formula	space group	system	theory	remark	result
Ta5Fe	P4/mmm	(101) surface, 9.1 Å film	DFT-PBEsol	-	E_vac − EF 3.80 eV
tetragonal Hf2TiVMo8	P-4m2	-	OFR2	-	N(E) within ~0.4 eV of EF 0.705 states/eV per atom
orthorhombic YAsS (010) surface	Pnma	3.8 Å film	DFT-HSE06	-	calculated VBM–CBM gap 1.10 eV
tetragonal Ta8V8Fe5Co3	P422	-	DFT (LDA)	doubtful: it includes the strain energy of another functional's geometry	enthalpy of mixing ΔH_mix from the P4/nbm end members TaVCo and TaVFe -0.246 meV/atom
monoclinic NbCuTe2 (001) surface	P21/m	13.8 Å film	MACE-MPA-0 (machine-learned potential)	-	E_surf 0.45 J/m^2
Al6Ge5	R-3c, No. 167	bismuth incorporated on the aluminum sublattice, 2.78% Bi-doped	DFT-r2SCAN	-	calculated occupied-unoccupied gap 0.180 eV
tetragonal HfZrMo (100) surface	I4mm	8.4 Å film	DFT-r2SCAN	-	E_vac − EF 3.29 eV
TaNb2Ru5	Pbam	(100) surface, 8.1 Å film	PET-MAD-S 1.6 (machine-learned potential)	-	E_surf 3.10 J/m^2
2H-WS2	P63/mmc	two-dimensional crystal, 2 layers	PET-OMAD-S+D3(BJ) (machine-learned potential)	-	cleavage energy 0.95 J/m^2
Mg3La	-	slab cut parallel to the (0001) plane, about 8 Å thick	SCAN+rVV10	-	E_vac − EF 3.31 eV
tetragonal NiAu4Cu5 (110) surface	P4/mmm	7.9 Å film	r2SCAN+rVV10	-	E_vac − EF 5.00 eV
monoclinic LaZnAl (110) surface	C2/m	7.9 Å film	r2SCAN+SOC	doubtful: it includes the strain energy of another functional's geometry	E_surf 1.37 J/m^2